According to HSE12+SOC, LaCu$_4$Zn$_2$ (I4/mmm, tetragonal) has an average DOS within approximately ±0.2 eV of the Fermi level of 0.349 states/eV per atom.